Simulation summary

ordered Sn$_{0.25}$Si$_{0.25}$Ge$_{0.5}$ [P3m1, #156], -1.2% uniaxial strain along [11-20]; DFT-PBE; lowest optical phonon at the zone centre (negative if imaginary) 40.88 cm⁻¹